With ωB97M-V//r²SCAN+rVV10, we obtain for the reaction O-WF5* + GeH4 → O-WHF4* + GeH3F (ligand swap with a co-reactant; following O-H* + WF6 → O-WF5* + HF; the grafted W is bonded to one O of the surface) on α-cristobalite SiO2(101) with 4.9 single Si-OH groups per nm² (1.63 nm² simulation cell) (remark: not checked against measurements) a surface reaction barrier from the adsorbed reactant, E_act of 1.35 eV, an apparent barrier referenced to separated reactants of 1.06 eV, an Ea,rev (from adsorbed products) of 0.71 eV and an energetic span of the reaction path, desorption included (largest rise from any state to a later one) of 1.45 eV.
Calculations on the etch step (*Ge)SiF3 → *GeF + SiF2(g) (SiF2 leaving; once the site has reacted with 2 F2; Ge in place of three of the site's Si neighbours) on Si(100)-(2×1):F with one F on each dimer atom (in-plane supercell area: 1.18 nm2) with HSE06-D3(BJ)//r²SCAN+rVV10 with a ωB97M-V cluster correction (remark: r2SCAN+rVV10 missed its lab check on barriers; a higher saddle may lie on the way; the saddle may be that of another motion) yield an energy barrier of 2.62 eV, an activation energy of the reverse reaction, measured from an intermediate of 1.16 eV and an effective barrier including desorption, defined as the largest rise from any state to a later state of 3.18 eV.